Q: What does optB88-vdW give for La2MgTe4 (R-3m, no. 166)?
A: The CBM effective mass is 0.64 m_e.

Q: What does LAK give for MoBaS4 (I41/a, no. 88)?
A: The CBM effective mass is 1.21 m_e.